Computed values

Li2SnSiS4 (I-42m) was studied in r²SCAN, where its formation energy per atom equals -1.0 eV atom⁻¹.

BiCuS2 (P-3m1) was studied in r²SCAN, where its formation energy per atom equals -0.3 eV atom⁻¹. In the lab, BiCuS2 (Pnma) shows a formation enthalpy of -138.2 kJ/mol (298 K, EMF).

LiNiFe₂O₄ (P1, no. 1) was studied in r²SCAN+U, where its formation energy per atom equals -1.6 eV atom⁻¹.

LaTaO₄ (P2/c, no. 13) was studied in HSE06, where its formation energy per atom equals -3.4 eV atom⁻¹.

Zr₂Fe₃Pt (R3̄m, no. 166) was studied in PBE, where its formation energy per atom equals -0.5 eV atom⁻¹.

Ba3SeF4 (R-3m) was studied in r²SCANh, where its formation energy per atom equals -3.8 eV atom⁻¹.

Rb3Cr4O12 (R3) was studied in r²SCAN+rVV10, where its formation energy per atom equals -2.1 eV atom⁻¹.

Within r²SCAN, Na₂Ag₂SnTe₄ (C2/m, no. 12) is found to have a formation energy per atom of -0.5 eV atom⁻¹.

Within r²SCAN, LaGdI₅Br (P1, no. 1) is found to have a formation energy per atom of -1.8 eV atom⁻¹.

IrTeI (P3m1, no. 156) was studied in r²SCAN+D4, where its formation energy per atom equals -0.2 eV atom⁻¹.

Within r²SCAN+U, AlV2O4 (I41/amd) is found to have a formation energy per atom of -2.8 eV atom⁻¹.

Within r²SCAN+rVV10, Sm2ZnBi4 (P-4m2) is found to have a formation energy per atom of -0.7 eV atom⁻¹.

LiCuFeS₂ (P2₁/m, no. 11) was studied in r²SCAN, where its formation energy per atom equals -0.7 eV atom⁻¹.

Within PBE, Sc2Ni3Ge (P63/mmc) is found to have a formation energy per atom of -0.7 eV atom⁻¹.

Ra2YInO5 (Ima2) was studied in PBEsol, where its formation energy per atom equals -2.6 eV atom⁻¹.

YMg₂Si₂ (P4/mmm, no. 123) was studied in r²SCAN, where its formation energy per atom equals -0.4 eV atom⁻¹.